First-principles data

r²SCAN gives the (10-3) surface plane of Pd2ZnSi (palladium zinc silicide) [P2_1, no. 4] an electron work function of 4.8 eV.
r²SCAN gives MoGeSi(201) [Pnma, no. 62] an electron work function of 4.7 eV.
r²SCAN predicts that the (001) surface plane of Sr-Pd-Zn compound Sr2Pd2Zn [Immm, no. 71] has an electron work function of 2.3 eV.
r²SCAN+rVV10 predicts that the (210) surface plane of Li-V-Ir compound LiVIr2 [Fm-3m, no. 225] has an electron work function of 3.9 eV.
r²SCAN predicts that the (011) surface plane of Pd-Tl compound Pd5Tl3 [C2/c, no. 15] has an electron work function of 4.2 eV.
r²SCAN gives the (051) surface of PdAu2 [Immm] an electron work function of 5.2 eV.
r²SCAN gives the (201) surface of Pt3GeO8 [C2/m] an electron work function of 7.0 eV.
r²SCAN predicts that the (212) surface plane of MgIr3Ge2 (magnesium iridium germanide) [Pnma, no. 62] has an electron work function of 4.7 eV.
r²SCAN predicts that the (201) surface plane of SmNi4Si (samarium nickel silicide) [Cmmm, no. 65] (ISPIN = 1) has an electron work function of 4.1 eV.
r²SCAN gives the (011) surface plane of ScRu2B2 (scandium ruthenium boride) [Fddd, no. 70] an electron work function of 3.5 eV.
r²SCAN predicts that HfGeSi(021) [Cmcm, no. 63] has an electron work function of 4.7 eV.
r²SCAN gives the (01-12) surface plane of Th-Ni-Cu compound ThNiCu2 [R-3m, no. 166] (ISPIN = 1) an electron work function of 3.5 eV.
r²SCAN+rVV10 predicts that the (110) surface plane of Ir2As (iridium arsenide) [Fm-3m, no. 225] has an electron work function of 5.0 eV.
r²SCAN predicts that the (01-12) surface plane of Ga2Al2C (gallium aluminum carbide) [R-3m, no. 166] has an electron work function of 3.9 eV.
r²SCAN predicts that CoSeS(110) [P2_13, no. 198] has an electron work function of 5.4 eV.
r²SCAN gives the (211) surface of L12 Pt3Pb [Pm-3m] an electron work function of 4.5 eV.
r²SCAN predicts that the (131) surface plane of Ag2Au7Al3O6 (silver gold aluminum oxide) [C2/m, no. 12] has an electron work function of 5.2 eV.